crystal  system  functional  remark  nuclear quadrupole coupling constant C_Q of ⁷¹Ga [MHz]  EFG tensor asymmetry
amorphous InGaZnO4 (cooled at 3 K/ps)  Ga atom (with a share of the trapped electrons; neighbours O at 1.86, 1.92 and 1.99 Å; nearest metal In at 2.73 Å; 1.74 Å from the defect) at an O vacancy holding one H (charge -1; as H on metal; the missing O was bonded to 2 In and 1 Ga; nearest metals Ga at 1.7 Å, In at 1.8 Å, In at 2.2 Å, Ga at 3.3 Å and Zn at 3.5 Å)  LAK on r²SCAN geometries  such values missed their lab check; a learned potential made the glass; it may ionize in a larger cell; metals trap two of the electrons, and in HSE06 such forms are almost never as stable as charge +1; the sign means little, as η is near 1  -23.0  0.97